Calculated properties

| Formula | Case | Method | Remark | 2D density of Zr(film)···Ta(electrode) close contacts [per nm²] | Shortest contact distance between film Zr and electrode Ta atoms [Å] | ⟨d⟩ of Zr(film)–Ta(electrode) contacts [Å] |
|---|---|---|---|---|---|---|
| a shorted capacitor of monoclinic (P21/c) Hf0.5Zr0.5O2 (001) between Ta-ended TaN(111) electrodes | 8 cation planes thick, ordered alloy, clamped to the polar phase's lattice, twofold axis a along the polar phase's long axis, rock-salt TaN strained to fit the film, abrupt single-domain model, at the wider of its two interfaces | r2SCAN+rVV10 | not checked against measurements; the film reconstructed here | 13.9 | 2.90 | 3.40 |